Calculated properties

Hf2NiSi2 (P4/mbm) by DFT-r2SCAN => quadrupole coupling size (Ni) 10.7 MHz, highest NQR line (Ni) 5.33 MHz, field gradient Vzz (Si) -1.94 ×10²¹ V/m², field gradient's asymmetry (Si) 0.36
SrCa2Ti2O7 (I4/mmm) by DFT-r2SCAN => quadrupole coupling size (Ca) 3.80 MHz, highest NQR line (Ca) 0.813 MHz, field gradient Vzz (Ti) -0.29 ×10²¹ V/m², field gradient's asymmetry (Ti) 0.00, quadrupole coupling size (Ti) 1.76 MHz, highest NQR line (Ti) 0.376 MHz